First-principles data

- gaseous SbMe2(NHtBu), name: (tert-butylamido)dimethylantimony: ωB97X-D3(BJ) net atomic charge of antimony in the Hirshfeld scheme 0.33 e, least positive Hirshfeld group charge among the methyl ligands -0.10 e, max. Hirshfeld charge on one Me ligand -0.08 e, summed Hirshfeld atomic charges of the tert-butylamido ligand -0.14 e
- gaseous SbCl2(NEtMe)⁺, doublet, cation of: dichloro(ethylmethylamido)antimony: ωB97X-D3(BJ) (remark: the ion is at best metastable) net atomic charge of antimony in the Hirshfeld scheme 0.63 e, Hirshfeld q_min(Cl) -0.09 e, highest q_Hirshfeld among the Cl atoms -0.07 e, NMeEt ligand charge (Hirshfeld) 0.53 e, net Hirshfeld spin population at the Sb site 0.01, lowest Hirshfeld spin population on a single Cl atom 0.00